First-principles data

Fe7Ir (space group I4/mmm), (100) surface, 6.0 Å film by r2SCAN+rVV10 => calculated band gap E<sub>g</sub> 0.00 eV